Task: estimate the detailed balance with unit sticking on rev-vdW-DF2 result for CH3CH2CH3 on N-terminated ε-TaN(10-11) (remark: this method missed its lab check on binding energies).
Answer: log10 of the thermal desorption rate constant k_des in s⁻¹ at 200 °C 9.1, log10 of the thermal desorption rate constant k_des in s⁻¹ at 300 °C 10.2 and log10 of the thermal desorption rate constant k_des in s⁻¹ at 400 °C 11.0

Q: What does RPBE//r2SCAN+rVV10 give for the reaction HfCl2* + F* + HCl(g) → HfCl3* + HF(g) at a top Hf atom (originally bonded to 5 F and 1 O) on a-HfO2 with an areal fluorine density of 6.7×10¹⁴ cm⁻² (1.19 nm^2 surface supercell) (remark: not checked against measurements; a state may be metastable; one patch of a glass that a learned potential made; the surface is metastable, as it has a lower form)?
A: The reaction energy of the ligand's uptake is 0.37 eV.

Q: What does B3LYP-D4/C-PCM with no outer waters give for [Cu(CH5N)(H2O)5]²⁺ in aqueous solution (octahedral, doublet, ligand bound by 1 amine N; ligand, in any protonation state: methylamine)?
A: The r(O–H) for the most positive H is 0.972 Å, the zero-point vibrational energy is 497.7 kJ/mol and the CN(Cu) is 6.

Q: What does r2SCAN+rVV10 give for a short-circuited RuAl/BaTiO3/RuAl (001) heterostructure with Ru-terminated RuAl and with BaTiO3 in the tetragonal P4mm phase (thickness 17 cation planes, terminated by BaO, RuAl in the CsCl structure strained to match the ferroelectric, abrupt junctions, single-domain state, plane 1 at the interface that P points away from) (remark: not checked against measurements; the electrode is strained by up to 5.9%)?
A: The average cation Bader charge in cation layer 1 is 1.44 e, the average cation Bader charge in cation layer 2 is 2.27 e, the average cation Bader charge in cation layer 3 is 1.56 e, the average cation Bader charge in cation layer 4 is 2.29 e, the average cation Bader charge in cation layer 5 is 1.56 e and the average cation Bader charge in cation layer 6 is 2.29 e.